crystal & symmetry & functional & remark & calculated band gap [eV] & observed \\
\hline
CsRh3S5 & No. 12 & HSE06 & - & 1.07 & - \\
MgWPt6 & No. 123 & r2SCAN & - & 0.00 & - \\
K3NdSm2O6 & No. 12 & HSE06 & 4f levels left out & 5.23 & - \\
Sc3TlB & No. 221 & r2SCAN & - & 0.00 & - \\
MnTa3S6 & No. 182 & HSE06 & - & 0.00 & band gap 0 eV (metallic, no gap) \\
CaCuTeO5 & No. 15 & r²SCAN+U & - & 1.86 & - \\
NaSrMg2F7 & No. 74 & HSE06 & - & 8.79 & - \\
NbSBr & No. 216 & HSE06 & - & 1.08 & - \\
PbGd2Si2S8 & No. 9 & r2SCAN & - & 2.40 & - \\
ZnGe(SO4)3 & No. 161 & HSE06 & - & 4.94 & - \\
KNa2Mg2H7 & No. 139 & r²SCAN+rVV10 & - & 3.92 & - \\
C4H4N4O & No. 14 & HSE06 & - & 4.77 & - \\
Cu2CdSiSe2S2 & No. 5 & HSE06 & - & 1.87 & - \\
Ag3Cr2O8 & No. 64 & HSE06 & - & 0.00 & - \\
La6As2TeS3 & No. 12 & HSE06 & - & 0.00 & - \\
ZnMnF5 & No. 14 & HSE06 & - & 3.90 & - \\
C5H4AgN2O6Re & No. 14 & HSE06 & - & 2.82 & - \\
CsZnCrTe3 & P21/m & HSE06 & - & 0.83 & - \\
Cu3O2(AsF6) & No. 12 & r²SCAN+rVV10 & - & 0.00 & - \\
Fr2PdTe2 & No. 71 & HSE06 & - & 1.27 & - \\
SrGdF5 & No. 15 & r2SCAN & - & 6.47 & - \\
NbSe2Cl2 & No. 2 & HSE06 & - & 1.87 & - \\
C9H9BrO3 & No. 4 & HSE06 & - & 4.60 & - \\
SrY2S4 & No. 62 & HSE06 & - & 2.76 & band gap 3.1 eV (orthorhombic) \\